DFT results

Ti2TaV3C4 (R-3m, #166)
functional: r²SCAN
density: 7.19 g/cm³
energy above competing phases: 13 meV/atom
cohesive energy: 6.94 eV/atom
states at Fermi level: 0.28 per eV per atom

GeSi3O (P3, #143)
functional: r²SCAN
calculated band gap: 0.87 eV

ordered Hf0.25Zr0.75O2(112) surface (P-1, #2)
functional: r²SCAN
ionization energy: 6.82 eV

Sr2Hf3Zn7 (P-3m1, #164)
functional: r2SCAN+rVV10
remark: the magnetic order is undecided
net moment: 0.03 μB/atom

Hf6C5 (C2/m), (10-1) surface
functional: r²SCAN
work function: 3.48 eV

cotunnite SrF2
functional: r²SCAN
density: 4.74 g/cm³
energy above competing phases: 27 meV/atom
cohesive energy: 5.40 eV/atom
experimental value: SrF2 (CaF2 type, Fm-3m): density 4.18 g/cm³; SrF2 (Fm-3m): cohesive energy 5.28 eV per atom (heats of formation)

Ca8MgCd3As4Te6 (P3m1)
functional: r2SCAN+rVV10
net moment: 0.00 μB/atom

NaLaVO4 (P4/nmm, #129)
functional: r²SCAN
energy of formation: -2.95 eV/atom

K2HgSiTe4 (I-42m, #121)
functional: r2SCAN+rVV10
calculated band gap: 0.98 eV

CuCdBeGaTe4 (I-4, #82)
functional: r²SCAN
binding energy of a hydrogen-like donor: 27.9 meV
orbital radius of a hydrogen-like donor: 22.5 Å
static permittivity that screens a point charge: 11.3

Li12PtMo5O24 (P1, #1)
functional: HSE06
net moment: 0.00 μB/atom

NbWO5 (Pnma, #62)
functional: r2SCAN+U
largest atomic moment: 0.35 μB
magnetisation: 0.00 T
lead of parallel spins over the best other order: -1 meV per magnetic atom

K2Na2Nd4Nb2O13 (C2/c)
functional: r²SCAN
energy of a vacancy of O in a face: 5.36 eV

KSc12Te15 (P-62m, #189)
functional: r2SCAN+rVV10
bulk modulus: 28 GPa

Rh3Sn2B (P6/mmm, #191)
functional: PBEsol
energy of formation: -0.46 eV/atom

Na4Al3Ge3HO12 (P-43n)
functional: r²SCAN
bulk modulus: 45 GPa